We ran harmonic transition-state theory on RPBE//rev-vdW-DF2 on the reaction TaCp(NH)(CO)* → TaCp(CO)* + NH* on N-terminated ε-TaN(10-11) (remark: the saddle has no imaginary mode on a rigid slab; the barrier may be too low, as DFT didn't follow the whole path) and found that its log10(kf/s⁻¹) at 200 °C is 9.7, its log10(kf/s⁻¹) at 300 °C is 10.3, its log10(kf/s⁻¹) at 400 °C is 10.7 and its log10 of the reverse rate coefficient in s⁻¹ per surface site at 300 °C, for unit coverages of the reacting species is 4.3.
We ran r2SCAN on an O atom (bonded to 2 In and 2 Zn; 3.73 Å from the defect) at interstitial H (charge +1; as a hydroxyl; nearest metals Zn at 2.3 Å, In at 2.4 Å, In at 2.5 Å, Zn at 2.6 Å and In at 3.0 Å) in In-Ga-Zn oxide (amorphous, 5:1:6 metal atomic ratio) (remark: such values missed their lab check; a learned potential made the glass) and found that its oxygen-17 quadrupolar coupling C_Q is 2.72 MHz and its electric-field-gradient (EFG) asymmetry η is 0.77.